{"formula": "Pt2Ga", "sg": "P63/mmc", "xc": "r2SCAN+SOC", "energy of formation [eV/atom]": -0.48}